compound; space group; case; method; result; measured
1T-niobium(IV) telluride; -; no spin; r2SCAN+rVV10; "ρ 7.11 g/cm^3; total DOS at the Fermi energy 0.654 per eV per atom"; NbTe2 (hexagonal): density 7.62 g/cm³
Y2CuTe4 (yttrium copper telluride); Fd-3m; -; r²SCAN; average volume per atom 32.2 Å^3/atom; -